DFT results

ωB97M-V//ωB97X-D3(BJ) run on process POCl3(g) + e⁻ → POCl2(g) + Cl⁺(g) + 2e⁻ (remark: not checked against measurements) finished: Eth (thermochemical, 0 K) = 16.70 eV
CCSD(T)//ωB97X-D3(BJ) run on the gas-phase ion-pair formation e⁻ + InMe(NH3) → In(NH3)⁺ + CH3⁻ + e⁻ (remark: not checked against measurements) finished: Eth (thermochemical, 0 K) = 7.13 eV
ωB97M-V//ωB97X-D3(BJ) run on the gas-phase ion-pair formation e⁻ + WCl2Br → WClBr⁺ + Cl⁻ + e⁻ (remark: not checked against measurements) finished: Eth (thermochemical, 0 K) = 8.85 eV
CCSD(T)//ωB97X-D3(BJ) run on electron-induced heterolytic cleavage F3NO → NF3⁺ + O⁻ in the gas phase (remark: not checked against measurements) finished: Eth (thermochemical, 0 K) = 14.01 eV
CCSD(T)//ωB97X-D3(BJ) run on process GaH2(AsH3)(g) + e⁻ → GaH(AsH3)(g) + H⁺(g) + 2e⁻ (remark: not checked against measurements) finished: Eth (thermochemical, 0 K) = 15.43 eV
PBE0-D3(BJ)//ωB97X-D3(BJ) run on the gas-phase dissociative electron attachment e⁻ + COBr → CO + Br⁻ (remark: not checked against measurements) finished: Eth (thermochemical, 0 K) = -3.05 eV
B2GP-PLYP-D3(BJ)//ωB97X-D3(BJ) run on the gas-phase dissociative ionization e⁻ + MoCpH(CO) → MoCpH⁺ + CO + 2 e⁻ (remark: not checked against measurements) finished: Eth (thermochemical, 0 K) = 8.38 eV
ωB97M-V//ωB97X-D3(BJ) run on electron-induced dipolar dissociation of gaseous Co(CO)(NO)(PH3) into Co(CO)(PH3)⁺ and NO⁻ (remark: not checked against measurements; unsure, as CCSD(T) disagrees; spin-contaminated) finished: Eth (thermochemical, 0 K) = 7.44 eV
PBE0-D3(BJ)//ωB97X-D3(BJ) run on the gas-phase dissociative electron attachment e⁻ + GeMe2(OMe) → GeMe2⁻ + OCH3 (remark: not checked against measurements) finished: Eth (thermochemical, 0 K) = 2.03 eV
PBE0-D3(BJ)//ωB97X-D3(BJ) run on gas-phase dissociative electron attachment e⁻ + PGMEA → CH3OCH2CHCH3 + OAc⁻, parent molecule: 1-methoxy-2-propyl acetate (remark: not checked against measurements) finished: Eth (thermochemical, 0 K) = 0.55 eV
CCSD(T)//ωB97X-D3(BJ) run on gas-phase ion-pair formation e⁻ + PH2(OEt) → PH2⁻ + OEt⁺ (rearranged) + e⁻ (remark: not checked against measurements) finished: Eth (thermochemical, 0 K) = 8.49 eV
r2SCAN-D4//ωB97X-D3(BJ) run on dissociative ionization of gaseous HfF(OH)3 to HfF(OH)2⁺ + OH + 2e⁻ by electron impact (remark: not checked against measurements) finished: Eth (thermochemical, 0 K) = 12.49 eV
r2SCAN-D4//ωB97X-D3(BJ) run on electron attachment to an isolated SiF3(O2CH) molecule with dissociation into neutral SiF3 and the O2CH⁻ anion (remark: not checked against measurements) finished: Eth (thermochemical, 0 K) = 1.78 eV
r2SCAN-D4//ωB97X-D3(BJ) run on process IrH(PF3)3(g) + e⁻ → Ir(PF3)3(g) + H⁺(g) + 2e⁻ (remark: not checked against measurements) finished: Eth (thermochemical, 0 K) = 17.01 eV
r2SCAN-D4//ωB97X-D3(BJ) run on gas-phase electron-impact dissociative ionization Fe(CO) + e⁻ → Fe⁺ + CO + 2e⁻ (remark: not checked against measurements; a ground state's spin is unsure; the neutral has a lower form) finished: Eth (thermochemical, 0 K) = 8.90 eV
B2GP-PLYP-D3(BJ)//ωB97X-D3(BJ) run on gas-phase dissociative ionization e⁻ + InMe2(dmae) → InMe(dmae)⁺ + CH3 + 2 e⁻, dmae: 2-dimethylaminoethoxo (remark: not checked against measurements) finished: Eth (thermochemical, 0 K) = 8.12 eV
PBE0-D3(BJ)//ωB97X-D3(BJ) run on gas-phase dissociative ionization e⁻ + Cu(acac)(PF3) → Cu(acac) + PF3⁺ + 2 e⁻, acac: acetylacetonato (remark: not checked against measurements) finished: Eth (thermochemical, 0 K) = 12.66 eV
PBE0-D3(BJ)//ωB97X-D3(BJ) run on electron-induced heterolytic cleavage OsOCl4 → OsCl4⁺ + O⁻ in the gas phase (remark: not checked against measurements) finished: Eth (thermochemical, 0 K) = 12.06 eV
B2GP-PLYP-D3(BJ)//ωB97X-D3(BJ) run on dissociative electron ionisation of isolated TiH2F2 to TiH2F⁺ + F + 2e⁻ (cation rearranged) (remark: not checked against measurements) finished: Eth (thermochemical, 0 K) = 13.55 eV
r2SCAN-D4//ωB97X-D3(BJ) run on gas-phase dissociative ionization e⁻ + NbCl4(SMe) → NbCl3(SMe)⁺ + Cl + 2 e⁻ (remark: not checked against measurements) finished: Eth (thermochemical, 0 K) = 10.45 eV
PBE0-D3(BJ)//ωB97X-D3(BJ) run on the gas-phase dissociative ionization e⁻ + ZrF4(PMe3) → ZrF3(PMe3)⁺ + F + 2 e⁻ (remark: not checked against measurements) finished: Eth (thermochemical, 0 K) = 11.96 eV
B2GP-PLYP-D3(BJ)//ωB97X-D3(BJ) run on electron ionization of gaseous SbCl2(SH) with neutral loss of SbCl2 to leave SH⁺ and 2 free electrons (remark: not checked against measurements) finished: Eth (thermochemical, 0 K) = 12.85 eV
PBE0-D3(BJ)//ωB97X-D3(BJ) run on the gas-phase dissociative ionization e⁻ + Mg(NMe2)(OH) → Mg(NMe2) + OH⁺ + 2 e⁻ (remark: not checked against measurements) finished: Eth (thermochemical, 0 K) = 17.36 eV
ωB97M-V//ωB97X-D3(BJ) run on gas-phase dissociative electron attachment e⁻ + iBu → CH3CH(CH)CH3 + H⁻, parent molecule: isobutyl radical (remark: not checked against measurements) finished: Eth (thermochemical, 0 K) = 3.84 eV
CCSD(T)//ωB97X-D3(BJ) run on gas-phase dissociative ionization e⁻ + BMe(OH)2 → B(OH)2⁺ + CH3 + 2 e⁻ (remark: not checked against measurements) finished: Eth (thermochemical, 0 K) = 11.29 eV
CCSD(T)//ωB97X-D3(BJ) run on the gas-phase ion-pair formation e⁻ + AlHMeCl → AlHMe⁺ + Cl⁻ + e⁻ (remark: not checked against measurements) finished: Eth (thermochemical, 0 K) = 8.28 eV
PBE0-D3(BJ)//ωB97X-D3(BJ) run on F⁻ production by DEA to gas-phase GaFBr with GaBr as the neutral fragment (remark: not checked against measurements) finished: Eth (thermochemical, 0 K) = -0.11 eV
CCSD(T)//ωB97X-D3(BJ) run on electron-induced heterolytic cleavage MoOF3 → MoF3⁺ + O⁻ in the gas phase (remark: not checked against measurements; some of this molecule's thresholds have a large triples correction) finished: Eth (thermochemical, 0 K) = 14.22 eV
PBE0-D3(BJ)//ωB97X-D3(BJ) run on the gas-phase dissociative electron attachment e⁻ + BMe2(NEt2) → BMe2 + NEt2⁻ (remark: not checked against measurements) finished: Eth (thermochemical, 0 K) = 4.48 eV
ωB97M-V//ωB97X-D3(BJ) run on process ZrOF(g) + e⁻ → ZrO(g) + F⁺(g) + 2e⁻ (remark: not checked against measurements; a ground state's spin is unsure; spin-contaminated) finished: Eth (thermochemical, 0 K) = 23.71 eV
PBE0-D3(BJ)//ωB97X-D3(BJ) run on electron-induced heterolytic cleavage SiF2I → SiF2⁺ + I⁻ in the gas phase (remark: not checked against measurements) finished: Eth (thermochemical, 0 K) = 9.03 eV
B2GP-PLYP-D3(BJ)//ωB97X-D3(BJ) run on gas-phase dissociative electron attachment e⁻ + ZnMe(CH2Ph) → Zn(CH2Ph)⁻ + CH3 (remark: not checked against measurements) finished: Eth (thermochemical, 0 K) = 1.67 eV